DFT results

- TiNbC<sub>2</sub> (space group P4/mmm): r2SCAN+rVV10 lowest optical-branch frequency at the BZ center (negative for an imaginary mode) 264.7 cm-1